According to r2SCAN+rVV10, the reaction [C6H6O3P]* + Ru(tmm)(CO)3 → [C6H6O3P]Ru(tmm)(CO)2* + CO (Ru(tmm)(CO)3 = tricarbonyl(trimethylenemethane)ruthenium) at a full inhibitor layer of phenylphosphonic acid (bound by PhPO3H2 → PC6H6O3* + ½ H2; 4.5 per nm²), less one molecule per cell, on TiN(100) (clean surface) (1.78 nm² cell) (remark: not checked against measurements) has an energy of the adsorbed products relative to the separated reactants of 2.10 eV and a net reaction energy with reactants and products at infinite separation of 2.12 eV.